DFT results

[r²SCAN molecular dynamics] F-modified Ge(100) (15.6 F atoms/nm² added to the clean p(2×2) buckled-dimer surface), recoil ejection of F from the surface, single recoil event of 6.694 eV, outermost F knocked outward at 0° to the surface normal, 1 F-Ge bond to the substrate, 1.28 nm² supercell at 0 K: maximum attractive force on the departing F atom = 3.56 eV/Å, F height change z − z0 at the peak restoring force = 0.71 Å, ejection angle from the surface normal as the F clears the surface = 34 °, E∥ of F as it clears the surface = 0.43 eV, lattice kinetic energy as the departing F atom clears the slab = 0.64 eV, greatest atomic displacement in the substrate at the instant the recoiling F escapes = 0.66 Å
[r2SCAN meta-GGA] zinc-blende GaAs in F-43m, As–B defect pair (As_{Ga}–B_{Ga}), charge +2, Cs symmetry, atom: the defect's B, with 4 As as neighbours: maximum eigenvalue of the atom's 3×3 on-site Hessian block (all other atoms frozen) = 10.2 eV/Å², intermediate principal value of the onsite force-constant tensor Φii (all other atoms clamped) = 9.50 eV/Å², on-site IFC (softest axis, other atoms fixed) = 7.59 eV/Å²
[LC-ωPBE] Ge_2O≡Ge dangling bond near the Ge(001)/SiO2 interface, 0.6 Å into the Ge from interface 1, total charge 0, reaction: Ge• + HCl → Ge-Cl + H (remark: one path at one site in one model; a route with other bond changes is lower; the released atom ends up bonded, not free; an end point may not be fully relaxed; may include a change elsewhere in the stack; more than one step, with one saddle converged; the path dips below its start; not checked against measurements): forward activation energy = 1.78 eV
[ωB97M-V/SMD//B3LYP-D4] first TS in the Si-O bond-breaking reaction of H2F3⁻(aq) with the SiO2 model cluster Si(OH)F2-OSi(OH)3, 3 further explicit waters, etchant at 1 mol/L, associative path; at this point: Si-F forms: Si–O(leaving group) Wiberg bond index = 0.73, IAO atomic charge at the Si centre = 2.03 e, IAO partial charge of the leaving oxygen atom = -1.02 e, WBI(Si–F, forming) = 0.19
[r²SCAN ΔSCF] amorphous In-Ga-Zn-O (In:Ga:Zn = 1:1:4), Zn atom (neighbours O at 1.88, 2.08 and 2.11 Å; H at 1.63 Å; nearest metal Ga at 2.66 Å; 1.35 Å from the defect) at an O vacancy holding one H (charge -1; as H on metal; the missing O was bonded to 2 Ga and 2 Zn; nearest metals Zn at 1.3 Å, Ga at 1.9 Å, Ga at 2.4 Å, Zn at 2.5 Å and Zn at 2.9 Å) (remark: not checked against measurements; a learned potential made the glass; metals trap two of the electrons, and in HSE06 such forms are almost never as stable as charge +1; without the cell's charged background, about 0.2 eV higher per unit of positive charge): EB(Zn 2p) − ⟨EB(Zn 2p, defect-free film)⟩ = 0.48 eV
[r²SCAN ΔSCF on r²SCAN+rVV10 geometries] clean TiN(100) surface, C atom (in C4H10Al; bonded to 3 H and C; one of 2 alike) of the adsorbed product of the step AlEt3 → AlEt2* + Et*, θ = 0.86 nm⁻² (remark: not checked against measurements; the product may have lower forms): initial-state part of the C 1s shift (relative to C bonded to 3 H and C in gaseous AlEt3, after adding the adsorbate-free surface's work function) = -0.36 eV
[r²SCAN+rVV10] polar orthorhombic (Pca21) HfO2 with Gd on 6.25% of the cation sites and F on 3.12% of the anion sites, stress-free, one quasi-random Hf30Gd2O62F2 cell, uniform polarization reversal with the polar and spacer layers swapping roles: average anion displacement relative to the cations = 0.557 Å, mean effective charge of an anion over its switching displacement = -1.90 e
[r2SCAN meta-GGA] amorphous indium zinc oxide with an atomic In:Zn ratio of 1:3, Zn atom (bonded to 4 O; 3.66 Å from the defect) at interstitial H (charge -1; as H on metal; nearest metals Zn at 1.6 Å, Zn at 1.7 Å, Zn at 2.8 Å, Zn at 3.1 Å and Zn at 3.2 Å) (remark: such values missed their lab check; a learned potential made the glass; usually not the lowest form at this charge; includes a lasting rearrangement of the glass): ⁶⁷Zn quadrupole coupling constant (C_Q) = 19.1 MHz, quadrupolar asymmetry = 0.87
[PBEsol on r²SCAN geometries] InGaAs2, recoiling As atom, CuAu-ordered zinc blende structure, bonded to 2 Ga and 2 In, 144-atom cell at 0 K, kicked along [0.53 -1 -0.79], 57° from pointing at a bonded neighbour, on a line that passes 1.5 Å from the In atom 4.7 Å ahead, one trajectory after a recoil of 11.9 eV (remark: not checked against measurements): excess energy of the relaxed damaged cell over the undamaged cell = 5.21 eV
[PBEsol with a finer k-mesh on r²SCAN+rVV10 geometries] RhAl(110)/FE-ZrO2(001) (Pca2_1)/RhAl(110) junction at zero bias (short circuit), 8 cation planes thick, CsCl-type RhAl strained to fit the film, abrupt single-domain model, polarization counted from cubic fluorite, polarized from bottom to top, with one O moved from the film's outermost layer into the electrode at the bottom interface, one per 80 Å², neutral cell (remark: the same calculation in r2SCAN+rVV10 missed its lab check; the moved atom left the layer that it was put in): ΔE for O transfer (film → electrode) = 1.37 eV
[r²SCAN on HSE06 geometries] wurtzite GaN, Ge–F defect pair (Ge_{Ga}–F_{i}), charge +1, spin 1/2, about C1 symmetry, nucleus: F with 1 Ga at 1.87 Å, part of the defect, 2.15 Å from the atom with the most spin (remark: this charge is never the stable one; in a test radical the isotropic part was over 25% off the all-electron value): a_iso(¹⁹F) = 331 MHz, ¹⁹F axial hyperfine parameter (A∥ − a_iso)/2 = 138 MHz
[rev-vdW-DF2] reaction Mo(PhEt)2* → Mo(PhEt)* + PhEt* on Mo(321), PhEt: ethylbenzene (remark: this method missed its lab check; an adsorbate's ring lies on the surface, and has nearly left its metal; the barrier may be too low, as DFT didn't follow the whole path): transition-state energy relative to the adsorbed reactant = 0.33 eV
[rev-vdW-DF2] Al(CH3CH(CH2)CH3)3 adsorbed on Al/Sc-terminated Al3Sc(111) precovered with 5.4 I per nm², 2.03 nm² cell: Bader charge on the adsorbate (net) = -0.09 e, Δφ on adsorption = 0.30 eV, maximum harmonic vibrational wavenumber of the adsorbate = 3004 cm-1
[DFT-LDA] polar orthorhombic (Pca21) Hf0.5Zr0.5O2 with Sr on 3.12% of the cation sites and compensating vacancies on 1.56% of the O sites, clamped to the polar phase's (001) plane at 0% biaxial strain, in its own lowest orientation, one quasi-random Zr16Hf15SrO63 cell (remark: not checked against measurements): energy above the polar Pca2_1 film = 0.0 meV per formula unit
[HSE06 hybrid DFT] monoclinic Ga2O3, Ca–vacancy defect pair (Ca_{Ga}–v_{O}), charge 0, spin 1/2, on the O site with 3 Ga at a mean 1.91 Å and the Ga site with 6 O at a mean 2.00 Å, about C1 symmetry, nucleus: O with 4 Ga at 1.86 to 2.07 Å, 1.86 Å from the atom with the most spin (remark: this charge is never the stable one): smallest-magnitude principal value of the ¹⁷O hyperfine tensor = -27.0 MHz, ¹⁷O principal hyperfine coupling constant (middle by magnitude) = -27.3 MHz, largest-magnitude principal value of the ¹⁷O hyperfine tensor = -48.8 MHz, core-polarization contribution to the ¹⁷O isotropic hyperfine coupling constant = 5.33 MHz
[r2SCAN meta-GGA] Mg-doped GaP (F-43m, 3.9×10²⁰ cm⁻³, 1.56% of Ga sites substituted), neutral dopants arranged periodically, fixed undoped r2SCAN cell, without spin-orbit interaction (remark: not checked against measurements): EF depth below EV (undoped host in the RBA, same hole density p) = 0.137 eV, density of states at the Fermi energy for a rigid-band model of the pristine host with equal hole density = 4.3e+21 per eV per cm³